DFT results

Within B2GP-PLYP-D3(BJ)//ωB97X-D3(BJ), gaseous RuH(PF3)⁻ (triplet, anion of: hydrido(trifluorophosphine)ruthenium) (remark: the singlet is spin-contaminated, so the true gap is probably about twice this) is found to have an electronic energy of the singlet relative to the triplet of 0.29 eV.